[r2SCAN+SOC] InTi4C2P (11-20) (P-6m2), 6.2-Å-thick slab: electronic DOS in a window of about ±0.2 eV centered on the Fermi energy = 0.612 states/eV per atom
[PBEsol] Pd2Co3Fe5 (101) (P4/mmm), 8.1-Å-thick slab: electronic DOS in a window of about ±0.2 eV centered on the Fermi energy = 0.769 states/eV per atom, near-E_F spin polarization = -57.25 %
[LDA] Pt5Ru3 (110) (P4/mmm), 7.7-Å-thick slab (remark: doubtful): electronic DOS in a window of about ±0.2 eV centered on the Fermi energy = 1.430 states/eV per atom
[r2SCAN] AlCo2Zr2 (100) (Immm), 8.0-Å-thick slab: electronic DOS in a window of about ±0.2 eV centered on the Fermi energy = 0.944 states/eV per atom
[rev-vdW-DF2] SnTa4C2As (11-20) (P-6m2), 8.1-Å-thick slab (remark: doubtful): electronic DOS in a window of about ±0.2 eV centered on the Fermi energy = 0.539 states/eV per atom
[r2SCAN+D3(BJ)-ATM] Ag3SiTe4 (I-42m), (100) surface, 15.4 Å film: electronic DOS in a window of about ±0.2 eV centered on the Fermi energy = 0.389 states/eV per atom
[HISS] InRh2Ta2 (001) (I4/mmm), 8.4-Å-thick slab: electronic DOS in a window of about ±0.2 eV centered on the Fermi energy = 0.803 states/eV per atom
[PBEsol] WCoGe (P-62m), (10-10) surface, 20.7 Å film: electronic DOS in a window of about ±0.2 eV centered on the Fermi energy = 1.086 states/eV per atom, near-E_F spin polarization = -18.63 %, maximum site-projected spin moment = 0.935 Bohr magnetons
[HSE06] CoTa4P (101) (P4/mcc), 7.7-Å-thick slab: electronic DOS in a window of about ±0.2 eV centered on the Fermi energy = 0.550 states/eV per atom
[HSE03] Al3CuNi2 (110) (P4/mmm), 4.1-Å-thick slab (remark: doubtful): electronic DOS in a window of about ±0.2 eV centered on the Fermi energy = 0.406 states/eV per atom
[HISS] NiGeP3 (010) (Cc), 5.3-Å-thick slab: electronic DOS in a window of about ±0.2 eV centered on the Fermi energy = 0.380 states/eV per atom
[mBEEF] TiZr2HfN2 (Amm2): electronic DOS in a window of about ±0.2 eV centered on the Fermi energy = 0.469 states/eV per atom
[AM05] Ni8Mo (100) (I4/mmm), 7.4-Å-thick slab: electronic DOS in a window of about ±0.2 eV centered on the Fermi energy = 1.471 states/eV per atom, near-E_F spin polarization = -51.25 %, maximum site-projected spin moment = 0.549 Bohr magnetons
[PBEsol] Fe2LaPN (Cmcm): electronic DOS in a window of about ±0.2 eV centered on the Fermi energy = 0.657 states/eV per atom, Hill shear modulus = 100.5 GPa, Hill Young's modulus E_H = 256.6 GPa, Poisson's ratio from the Hill-averaged bulk and shear moduli = 0.277, polycrystalline longitudinal sound velocity = 6.588 km s⁻¹, transverse sound velocity v_t of the polycrystalline aggregate = 3.660 km s⁻¹
[SOGGA] La2Pd2Au3 (C2/m): electronic DOS in a window of about ±0.2 eV centered on the Fermi energy = 0.435 states/eV per atom
[PBEsol] Cu2Rh (0001) (P-3m1), 6.3-Å-thick slab: electronic DOS in a window of about ±0.2 eV centered on the Fermi energy = 1.121 states/eV per atom
[LDA] Al5IrFe4, (110) film, ~8 Å thick: electronic DOS in a window of about ±0.2 eV centered on the Fermi energy = 0.896 states/eV per atom, near-E_F spin polarization = -56.42 %, maximum site-projected spin moment = 1.825 Bohr magnetons
[r2SCAN] Al2Co3Mg (P4/mmm): electronic DOS in a window of about ±0.2 eV centered on the Fermi energy = 0.309 states/eV per atom
[HSEsol] NiZrGe (100) (P4/nmm), 13.3-Å-thick slab: electronic DOS in a window of about ±0.2 eV centered on the Fermi energy = 0.508 states/eV per atom
[r2SCAN+SOC] Ba3Sr3Mg2 (Immm), (010) surface, 8.9 Å film: electronic DOS in a window of about ±0.2 eV centered on the Fermi energy = 1.275 states/eV per atom
[TASK] Rb2TaCl6 (Fm-3m): electronic DOS in a window of about ±0.2 eV centered on the Fermi energy = 1.223 states/eV per atom
[HSE06] Zn2RuSc2 (110) (I4/mmm), 9.1-Å-thick slab: electronic DOS in a window of about ±0.2 eV centered on the Fermi energy = 0.384 states/eV per atom
[HSE06] Ni3Pt4Ta2, (001) film, around 8 Å in thickness, indices relative to the ordered structure's axes, outermost Ni exchanged for Cu: electronic DOS in a window of about ±0.2 eV centered on the Fermi energy = 0.501 states/eV per atom
[r2SCAN] InZr2 (001) (C2/m), 6.9-Å-thick slab: electronic DOS in a window of about ±0.2 eV centered on the Fermi energy = 0.860 states/eV per atom
[OFR2] PdZn3 (Pm-3m), (111) surface, 8.8 Å film: electronic DOS in a window of about ±0.2 eV centered on the Fermi energy = 0.460 states/eV per atom
[HSE06] InAu3Sc4 (11-20) (R-3m), 7.2-Å-thick slab: electronic DOS in a window of about ±0.2 eV centered on the Fermi energy = 0.508 states/eV per atom
[r2SCAN+D3(BJ)] SnCu8 (001) (I4/mmm), 3.7-Å-thick slab: electronic DOS in a window of about ±0.2 eV centered on the Fermi energy = 0.348 states/eV per atom
[r2SCAN+SOC] Zn2AgZr (Fm-3m): electronic DOS in a window of about ±0.2 eV centered on the Fermi energy = 0.426 states/eV per atom, average band velocity magnitude at E_F = 5.418 10⁵ m/s
[HISS] HfZrBi (I4mm), (110) surface, 7.9 Å film: electronic DOS in a window of about ±0.2 eV centered on the Fermi energy = 0.782 states/eV per atom
[HSE06] Ga3ZnLa (001) (P2_1/m), 17.1-Å-thick slab: electronic DOS in a window of about ±0.2 eV centered on the Fermi energy = 0.296 states/eV per atom
[HSE06] InZn2Au2 (100) (P4/mbm), 11.7-Å-thick slab (remark: doubtful: the k-mesh, or the interpolation on it, may be too coarse): electronic DOS in a window of about ±0.2 eV centered on the Fermi energy = 0.331 states/eV per atom
[HSE03] WNb2 (001) (I4/mmm), 14.6-Å-thick slab: electronic DOS in a window of about ±0.2 eV centered on the Fermi energy = 0.797 states/eV per atom